r2SCAN run on Ti2Ba3O6 [I4/mmm] finished: degree of elongation of the equilibrium particle shape = 1, flatness of the Wulff polyhedron = 2.11, relative area of the most exposed facet family in the Wulff construction = 48 %, weighted surface energy of the Wulff shape = 0.59 J m⁻², formation energy ΔEf for a 5 nm crystallite = -3.011 eV per atom, sphericity of the Wulff shape = 0.84
r2SCAN run on Ga2V5C3 [R-3m] finished: degree of elongation of the equilibrium particle shape = 1.23, flatness of the Wulff polyhedron = 1, relative area of the most exposed facet family in the Wulff construction = 47 %, weighted surface energy of the Wulff shape = 2.23 J m⁻², formation energy ΔEf for a 5 nm crystallite = -0.389 eV per atom, sphericity of the Wulff shape = 0.90
r2SCAN run on BiGdS3 [R3c] finished: degree of elongation of the equilibrium particle shape = 1
r2SCAN run on AlV [Cmmm] finished: degree of elongation of the equilibrium particle shape = 1.18, flatness of the Wulff polyhedron = 1.01, relative area of the most exposed facet family in the Wulff construction = 69 %, weighted surface energy of the Wulff shape = 1.708 J m⁻², formation energy ΔEf for a 5 nm crystallite = -0.108 eV per atom, sphericity of the Wulff shape = 0.92
r2SCAN run on AlSc2N [C2/c] finished: degree of elongation of the equilibrium particle shape = 1.23, flatness of the Wulff polyhedron = 1.06, relative area of the most exposed facet family in the Wulff construction = 34 %, weighted surface energy of the Wulff shape = 1.499 J m⁻², formation energy ΔEf for a 5 nm crystallite = -1.048 eV per atom, sphericity of the Wulff shape = 0.93
r²SCAN+U run on zircon-type ScVO4 [I41/amd] finished: degree of elongation of the equilibrium particle shape = 1.4, flatness of the Wulff polyhedron = 1, relative area of the most exposed facet family in the Wulff construction = 59 %, weighted surface energy of the Wulff shape = 0.69 J m⁻², formation energy ΔEf for a 5 nm crystallite = -2.996 eV per atom, sphericity of the Wulff shape = 0.863
r²SCAN+rVV10 run on UH3CPO5 [P-1] finished: degree of elongation of the equilibrium particle shape = 1.23, flatness of the Wulff polyhedron = 6.06, relative area of the most exposed facet family in the Wulff construction = 74 %, formation energy ΔEf for a 5 nm crystallite = -1.881 eV per atom
r²SCAN+rVV10 run on InNaTe2 [I4/mcm] finished: degree of elongation of the equilibrium particle shape = 2.26, flatness of the Wulff polyhedron = 1, relative area of the most exposed facet family in the Wulff construction = 35 %, weighted surface energy of the Wulff shape = 0.324 J m⁻², formation energy ΔEf for a 5 nm crystallite = -0.644 eV per atom, sphericity of the Wulff shape = 0.88
r²SCAN+rVV10 run on Ho5Sb4Se [I4/m] finished: degree of elongation of the equilibrium particle shape = 1, flatness of the Wulff polyhedron = 1.008, weighted surface energy of the Wulff shape = 0.75 J m⁻², formation energy ΔEf for a 5 nm crystallite = -1.330 eV per atom, sphericity of the Wulff shape = 0.81
r²SCAN+rVV10 run on Zr3Zn5 [Cmcm] finished: degree of elongation of the equilibrium particle shape = 1.03, flatness of the Wulff polyhedron = 1.01, relative area of the most exposed facet family in the Wulff construction = 19 %, weighted surface energy of the Wulff shape = 1.954 J m⁻², formation energy ΔEf for a 5 nm crystallite = -0.057 eV per atom, sphericity of the Wulff shape = 0.97
r2SCAN run on Co3Fe2Si [Cmmm] finished: degree of elongation of the equilibrium particle shape = 1.018, flatness of the Wulff polyhedron = 1.04, weighted surface energy of the Wulff shape = 2.40 J m⁻², formation energy ΔEf for a 5 nm crystallite = -0.091 eV per atom, sphericity of the Wulff shape = 0.93
r²SCAN+rVV10 run on SnLa4I5 [C2/m] finished: degree of elongation of the equilibrium particle shape = 1.81, flatness of the Wulff polyhedron = 1.163, relative area of the most exposed facet family in the Wulff construction = 40 %, weighted surface energy of the Wulff shape = 0.32 J m⁻², formation energy ΔEf for a 5 nm crystallite = -1.353 eV per atom, sphericity of the Wulff shape = 0.81
r2SCAN run on Ta2Ni4O9 [P-3c1] finished: degree of elongation of the equilibrium particle shape = 1.04, flatness of the Wulff polyhedron = 1, relative area of the most exposed facet family in the Wulff construction = 40 %, weighted surface energy of the Wulff shape = 1.20 J m⁻², formation energy ΔEf for a 5 nm crystallite = -1.961 eV per atom
r2SCAN run on SrTeO4 [Pbcn] finished: degree of elongation of the equilibrium particle shape = 1.01, flatness of the Wulff polyhedron = 1.156, relative area of the most exposed facet family in the Wulff construction = 38 %, weighted surface energy of the Wulff shape = 0.70 J m⁻², formation energy ΔEf for a 5 nm crystallite = -1.875 eV per atom, sphericity of the Wulff shape = 0.92
r2SCAN run on double perovskite EuSr2SbO6 finished: degree of elongation of the equilibrium particle shape = 1.007, flatness of the Wulff polyhedron = 1.02, relative area of the most exposed facet family in the Wulff construction = 24 %, weighted surface energy of the Wulff shape = 1.17 J m⁻², formation energy ΔEf for a 5 nm crystallite = -2.601 eV per atom, sphericity of the Wulff shape = 0.94
r²SCAN+rVV10 run on Zr5Te4 [I4/m] finished: degree of elongation of the equilibrium particle shape = 1.82, flatness of the Wulff polyhedron = 1, relative area of the most exposed facet family in the Wulff construction = 62 %, weighted surface energy of the Wulff shape = 0.862 J m⁻², formation energy ΔEf for a 5 nm crystallite = -0.791 eV per atom, sphericity of the Wulff shape = 0.86
r2SCAN run on WCaO4 [C2/c] finished: degree of elongation of the equilibrium particle shape = 1.468, flatness of the Wulff polyhedron = 1.16, relative area of the most exposed facet family in the Wulff construction = 31 %, weighted surface energy of the Wulff shape = 0.51 J m⁻², formation energy ΔEf for a 5 nm crystallite = -2.761 eV per atom, sphericity of the Wulff shape = 0.87
r2SCAN run on ordered Hf0.25Ti0.75N [Cmmm] finished: degree of elongation of the equilibrium particle shape = 1.02, flatness of the Wulff polyhedron = 1.004, relative area of the most exposed facet family in the Wulff construction = 67 %, weighted surface energy of the Wulff shape = 1.51 J m⁻², formation energy ΔEf for a 5 nm crystallite = -1.765 eV per atom, sphericity of the Wulff shape = 0.81
r²SCAN+rVV10 run on Sn4CoLi [I4/mcm] finished: degree of elongation of the equilibrium particle shape = 1, flatness of the Wulff polyhedron = 1.2, relative area of the most exposed facet family in the Wulff construction = 25 %, weighted surface energy of the Wulff shape = 0.79 J m⁻², formation energy ΔEf for a 5 nm crystallite = 0.034 eV per atom, sphericity of the Wulff shape = 0.97
r2SCAN run on Ni4Fe [I4/m] finished: degree of elongation of the equilibrium particle shape = 1, flatness of the Wulff polyhedron = 1, weighted surface energy of the Wulff shape = 2.269 J m⁻², formation energy ΔEf for a 5 nm crystallite = 0.136 eV per atom, sphericity of the Wulff shape = 0.93
r2SCAN run on CaFe2O4-type Dy2BaO4 finished: degree of elongation of the equilibrium particle shape = 1.13, flatness of the Wulff polyhedron = 1.05, relative area of the most exposed facet family in the Wulff construction = 23 %, weighted surface energy of the Wulff shape = 1.08 J m⁻², formation energy ΔEf for a 5 nm crystallite = -3.477 eV per atom, sphericity of the Wulff shape = 0.934
r2SCAN run on Hf3Ge [P4_2/n] finished: degree of elongation of the equilibrium particle shape = 1.02, flatness of the Wulff polyhedron = 1, relative area of the most exposed facet family in the Wulff construction = 18.7 %, weighted surface energy of the Wulff shape = 2.00 J m⁻², formation energy ΔEf for a 5 nm crystallite = -0.207 eV per atom, sphericity of the Wulff shape = 0.97
r2SCAN run on TiTaC [Pnma] finished: degree of elongation of the equilibrium particle shape = 1, flatness of the Wulff polyhedron = 1.085, relative area of the most exposed facet family in the Wulff construction = 32 %, weighted surface energy of the Wulff shape = 2.91 J m⁻², formation energy ΔEf for a 5 nm crystallite = -0.419 eV per atom, sphericity of the Wulff shape = 0.95
r2SCAN run on MgC2 [P4_2/mnm] finished: degree of elongation of the equilibrium particle shape = 1, flatness of the Wulff polyhedron = 1.78, relative area of the most exposed facet family in the Wulff construction = 47 %, weighted surface energy of the Wulff shape = 0.61 J m⁻², formation energy ΔEf for a 5 nm crystallite = 0.381 eV per atom, sphericity of the Wulff shape = 0.82